r²SCAN-D4//PBE0-D3(BJ) gives the gas-phase reaction TaI5 + SiH4 → TaHI4 + SiH3I (remark: not checked against measurements) a reaction enthalpy at 298 K of 25.9 kJ/mol. r²SCAN+rVV10 predicts that the initially clean α-Al<sub>2</sub>O<sub>3</sub>(0001) surface after adsorption of 10.2 HCl molecules per nm² (1.37 nm² cell) (remark: a rebuilt layer, which a real surface needn't reach; from a provisional projection) has a mean H-O ICOHP (added H bonded to 1 O) of -9.16 eV and a mean H-O bond order ICOBI (added H bonded to 1 O) of 0.75. DD-RSH-CAM gives W replacing Sc (W<sub>Sc</sub>) in ordered Sc<sub>0.125</sub>Al<sub>0.875</sub>N (Cm, #8) (an ordered alloy) a distance from the W atom to its nearest neighbour, N (charge 0) of 1.98 Å, a displacement of the W atom from the lattice site (charge 0) of 0.24 Å, a distance from the W atom to its nearest neighbour, N (charge -2) of 2.10 Å and a displacement of the W atom from the lattice site (charge -2) of 0.33 Å. transition-state theory on r²SCAN+rVV10 gives the reaction O-H* + Ru(tmm)(CO)3 → O-Ru(CO)3(tmm·H)* (Ru(tmm)(CO)3 = tricarbonyl(trimethylenemethane)ruthenium) at a full inhibitor layer of (dimethylamino)dimethyl(3,3,3-trifluoropropyl)silane (bound by SiMe2(C2H4CF3)(NMe2) + H* → SiC5H10F3* + C2H7N; 0.7 per nm²) on methylated amorphous SiO<sub>2</sub> with 2.8 Si-CH<sub>3</sub>/nm² and 1.4 OH/nm² (model of SiOCH) (1.45 nm² cell, gas at 10 Pa) (remark: not checked against measurements; an unconfirmed saddle; one patch of a glass that a learned potential made; the slab may have a lower form; with estimated vibrations) a log10 of the prefactor of the reaction from the adsorbed state in s⁻¹ (250 °C) of 13.1 and a log10 of the rate constant of the reaction from the adsorbed state in s⁻¹ (250 °C) of -6.6. HSE06 hybrid DFT predicts that a complex of F replacing O and Si replacing Zr (F<sub>O</sub>–Si<sub>Zr</sub>) in monoclinic zirconium(IV) oxide (in its lowest form at each charge) (remark: its two charges lie on unlike sites or axes; not checked against measurements) has a transition level above the valence band top at a hydrostatic volume change of -1.5% (+1/-1) of 4.853 eV, a transition level above the valence band top at a hydrostatic volume change of +1.5% (+1/-1) of 4.661 eV, a transition level above the valence band top at -2% biaxial strain in the (001) plane (+1/-1) of 5.080 eV, a transition level above the valence band top at +2% biaxial strain in the (001) plane (+1/-1) of 4.484 eV, a transition level above the valence band top at -1% strain under uniaxial stress along [100] (+1/-1) of 4.827 eV and a transition level above the valence band top at +1% strain under uniaxial stress along [100] (+1/-1) of 4.665 eV. r2SCAN meta-GGA gives N at the Σ13 (510)[001] symmetric tilt grain boundary in bcc Mo (1.32 solute atoms per nm²) (remark: this method missed its lab check) a segregation energy from its most stable site in bulk Mo (negative if bound) (most stable site) of -1.93 eV. r²SCAN-D4//ωB97X-D3(BJ) predicts that the gas-phase ligand exchange MoO2F2 + SiH2Cl2 → MoH(O)2F + SiHCl2F (remark: not checked against measurements) has a reaction enthalpy at 298 K of -6.9 kJ/mol. r²SCAN+rVV10//rev-vdW-DF2 predicts that Hf(HCl)(NH) adsorbed on the Hf/N-terminated HfN(100) surface (remark: the same calculation in rev-vdW-DF2 missed its lab check; the program warned about an electronic state; some starts fell apart, so it may be short-lived) has a formation energy (against Hf(s), HCl(g), NH3(g) and H2(g)) of -0.19 eV. DFT-LDA predicts that wurtzite AlN with Zn on 12.5% of the cation sites and Hf on 12.5% of the cation sites (stress-free, one quasi-random Al36Zn6Hf6N48 cell, lowest unconstrained path found for polarization reversal in 48 formula units) (remark: not checked against measurements) has a switching barrier of 70.3 meV per formula unit. DD-PBE0 on r²SCAN geometries predicts that interstitially incorporated Co in amorphous Si<sub>2</sub>N<sub>2</sub>O (charge +1, Fermi level at mid-gap, mean over cells' lowest sites) (remark: not checked against measurements; a learned potential made the glass; the guest binds to a flaw of the glass in some cells) has a solution energy (against a free Co atom) of -1.93 eV. ωB97M-V//ωB97X-D3(BJ) predicts that the gas-phase reaction e + AlH(NiPr<sub>2</sub>) → Al(NiPr<sub>2</sub>) + H⁺ + 2e (remark: not checked against measurements) has a thermochemical threshold energy at 0 K of 15.05 eV. PW6B95-D3(BJ)//ωB97X-D3(BJ) predicts that the reactant complex of the gas-phase ligand exchange Ga(CH3)3 + Zn(C2H5)2 → Ga(C2H5)(CH3)2 + Zn(C2H5)(CH3) (singlet) (remark: not checked against measurements) has an enthalpy at 298 K relative to the separated reactants of -27.6 kJ/mol.